{"formula": "SnLaMg", "sg": "P6₃/mmc, #194", "case": "neutral carbon in an interstitial position, periodic cell with 36 atoms", "xc": "PBEsol", "density of states within about 0.4 eV of the Fermi level [states/eV per atom]": 0.499}
{"formula": "SnAu₃P₇", "sg": "P2₁/m, #11", "case": "antimony replacing tin, 1 out of 4", "xc": "PBEsol", "density of states within about 0.4 eV of the Fermi level [states/eV per atom]": 0.131}
{"formula": "NiY₂N₂", "sg": "I4/mmm, #139", "xc": "r2SCAN", "density of states within about 0.4 eV of the Fermi level [states/eV per atom]": 0.271}
{"formula": "Ga₃PtY₄", "sg": "P1, #1", "case": "neutral platinum interstitial, periodic cell with 32 atoms", "xc": "MS-B86bl", "density of states within about 0.4 eV of the Fermi level [states/eV per atom]": 0.741}
{"formula": "Zn₃Rh₂Y", "sg": "P6/mmm, #191", "xc": "LDA", "density of states within about 0.4 eV of the Fermi level [states/eV per atom]": 0.647}
{"formula": "CoSnGe", "sg": "F-43m, #216", "case": "arsenic replacing germanium, 1 out of 8", "xc": "r2SCAN", "density of states within about 0.4 eV of the Fermi level [states/eV per atom]": 0.510}
{"formula": "Au₆TiZr", "sg": "C2/m, #12", "case": "neutral gold-site vacancy (next to 8 Au, 3 Ti and 1 Zr), periodic cell with 32 atoms", "xc": "r2SCAN", "density of states within about 0.4 eV of the Fermi level [states/eV per atom]": 0.621}
{"formula": "Cu₃PdLa₃", "sg": "C2, #5", "case": "lutetium replacing lanthanum (12-fold site), 1 out of 15", "xc": "PBEsol", "density of states within about 0.4 eV of the Fermi level [states/eV per atom]": 0.829}
{"formula": "Ni₂Ta₃", "sg": "I4/mmm, #139", "case": "neutral tantalum antisite on the nickel site, periodic cell with 25 atoms", "xc": "PBEsol", "density of states within about 0.4 eV of the Fermi level [states/eV per atom]": 0.854}
{"formula": "Mo3RuIrPt", "sg": "Amm2", "case": "neutral Ru-on-Pt antisite (site 1 of 2), 36-atom cell", "xc": "PBEsol", "density of states within about 0.4 eV of the Fermi level [states/eV per atom]": 0.799}
{"formula": "Zn₃Au₄Ti", "sg": "Cmmm, #65", "xc": "r2SCAN", "density of states within about 0.4 eV of the Fermi level [states/eV per atom]": 0.476}
{"formula": "V₂Nb", "sg": "Fd-3m, #227", "xc": "vdW-DF-cx", "remark": "doubtful: the average over energy may be far from the value at the Fermi level itself, and can even change the other way", "density of states within about 0.4 eV of the Fermi level [states/eV per atom]": 1.314}